The (110) surface of full-Heusler Co2FeSi was studied in r²SCAN, where its specific surface energy equals 2.32 J/m^2.
YbGeN2 [I-42d] was studied in HSE06, where its computed direct gap Eg^dir equals 1.90 eV.
Within r²SCAN, Ag12Au4Te7Se [R3] is found to have an E_form of -0.11 eV per atom.
Within r²SCAN+U, zircon-type NdCrO4 (remark: 4f moments left out) is found to have a net spin moment of 0.00 μ_B/atom.
Within r²SCAN+U, Cr2VO5 [P21/c] is found to have a density ρ of 4.99 g/cm^3 and an energy relative to competing phases of 17 meV per atom.
Within r²SCAN, PaTiN3 [Pnma] is found to have a computed band gap of 0.48 eV.
Within HSE06, SnPO3Cl3 [C2/m] is found to have a computed band gap of 4.78 eV.
Within r²SCAN+rVV10, the (011) surface of Ag1 Sb1 Se1 [P21/c, No. 14] is found to have an ionisation energy of 5.11 eV.
strontium platinum telluride (Sr3PtTe4) [P21/m, No. 11] was studied in r²SCAN, where its density ρ equals 5.64 g/cm^3, its energy relative to competing phases equals 107 meV per atom and its E_coh equals 4.04 eV per atom.
the Y-Ni-Sn compound YNi2Sn [Fm-3m, No. 225] was studied in r²SCAN, where its E_form equals -0.44 eV per atom.
Within r²SCAN, Ti15FeC15N [R-3m] is found to have a density ρ of 5.03 g/cm^3, an energy relative to competing phases of 61 meV per atom, an E_coh of 6.99 eV per atom and a density of states at the Fermi level of 0.19 per eV per atom.
Within r²SCAN, lanthanum scandium nitride (La2ScN3) [P21/m, No. 11] is found to have a density ρ of 6.19 g/cm^3 and an E_coh of 6.04 eV per atom.
Within r²SCAN, the (110) surface of CrB-type NiB (spin-restricted) is found to have an electron work function of 4.81 eV.
vanadium chromium silicide (V2Cr3Si) [P3m1, No. 156] was studied in r²SCAN, where its net spin moment equals 0.43 μ_B/atom.
tantalum manganese silicide (Ta2Mn3Si) [P63/mmc, No. 194] was studied in r²SCAN, where its max. atomic moment equals 2.00 Bohr magnetons, its spontaneous magnetization equals 0.00 T, its unsigned degree of spin polarisation at EF equals 0.00 % and its min(E_non-FM) − EFM equals -20.2 meV per magnetic atom.
the Co-In compound Co3In [Cmcm, No. 63] was studied in r²SCAN, where its E_form equals 0.20 eV per atom.